Simulation summary

crystal & system & theory & remark & ¹¹⁵In isotropic hyperfine coupling constant [MHz] & ¹¹⁵In A-tensor principal value (smallest by absolute value) [MHz] & second-strongest principal hyperfine coupling to the indium-115 nucleus [MHz] & A$_{max}$(¹¹⁵In) (hyperfine principal value of largest magnitude) [MHz] \\
\hline
low-density amorphous InGaZnO$_{4}$ (4.75 g/cm³) & In atom (neighbours O at 2.04 and 2.05 Å; nearest metal Zn at 3.19 Å; 2.96 Å from the defect) with the most spin in its sphere at an O vacancy holding one H (charge 0; as H on metal; the missing O was bonded to 2 In and 1 Ga; nearest metals Ga at 1.8 Å, In at 2.0 Å, In at 3.0 Å, Zn at 3.1 Å and In at 3.8 Å) & DFT-r2SCAN & not checked against measurements; a learned potential made the glass; this method's Ga and In couplings were 30 to 70% too small in two measured radicals; the isotropic part lacks core polarization; this form is never the stable one in HSE06 & 6465 & 6347 & 6368 & 6678 \\